Computed values

formula  space group  functional  remark  magnetic moment [μB per atom]
MgFe4TiO8 (magnesium iron titanium oxide)  C2/m, monoclinic  r2SCAN+U  -  0.14
CaVHO2  I4/mcm, tetragonal  HSE  -  0.00
ScNi2B2C  I4/mmm, tetragonal  r²SCAN  -  0.00
TiTaO4 (titanium tantalum oxide)  I41md, tetragonal  r2SCAN+U  -  0.00
K2FeO4  P-3m1  r2SCAN+U  -  0.00
LiBi2FeS5 (lithium bismuth iron sulfide)  C2/m, monoclinic  r²SCAN  -  0.00
Ba2LaSc3O8  P4/mmm  GGA-PBE  -  0.00
Li5Mg2Cd3P5 (lithium magnesium cadmium phosphide)  I-4m2, tetragonal  r²SCAN  -  0.00
LiPbCl3 (lithium lead chloride)  Ia-3, cubic  r2SCAN+rVV10  -  0.00
Si2H5Cl3  P21, monoclinic  r2SCAN+D4  -  0.00
PdCl2 (palladium chloride)  P42/m, tetragonal  r2SCAN+rVV10  -  0.00
Rb2ReCl6 (rubidium rhenium chloride)  Fm-3m, cubic  r2SCAN+rVV10  -  0.00
Cs2Cr2Cl5F  C2  r2SCAN+U+rVV10  -  0.00
NiMnTeO6  P42nm, tetragonal  r²SCAN  the magnetic order is undecided  0.56
EuRh5H2 (europium rhodium hydride)  Cmmm, orthorhombic  r²SCAN  -  0.68
rhombohedral RbGeBr3  -  GGA-PBE  -  0.00
CaPtF6 (calcium platinum fluoride)  R-3, rhombohedral  r2SCAN+U  -  0.00
CsSnSb (cesium tin antimonide)  P63mc, hexagonal  optB86b-vdW  -  0.00
K3LiPd2O6 (potassium lithium palladium oxide)  C2/m, monoclinic  GGA-PBE  -  0.00
TaGeAs  P4/nmm  r²SCAN  -  0.00
YbCl2 (ytterbium chloride)  Pbca, orthorhombic  r²SCAN  -  0.00
Cs3Co2Cl9  P-3m1  r2SCAN+U+rVV10  -  0.29
La2Lu4O9  C2/m  GGA-PBE  -  0.00
Ba3HgHf4O12 (barium mercury hafnium oxide)  I4/mmm, tetragonal  HSE  -  0.00
pyrite-type MgTe2  Pa-3  r2SCAN+rVV10  -  0.00
GdIr4B4  P42/n  r²SCAN  -  0.00
La2FeAs4 (lanthanum iron arsenide)  Fmm2, orthorhombic  r²SCAN  -  0.00
Li5SbS  I41md, tetragonal  r2SCAN+rVV10  -  0.00
Rb2TiTaTe6 (rubidium titanium tantalum telluride)  P-3m1, trigonal  r²SCAN  -  0.00
MnSbO4  P2/c, monoclinic  GGA-PBEsol  -  0.00
Rb2LiIrBr6 (rubidium lithium iridium bromide)  P-3m1, trigonal  HSEsol  -  0.00
Ba3Lu4O9 (barium lutetium oxide)  R3, rhombohedral  GGA-PBE  -  0.00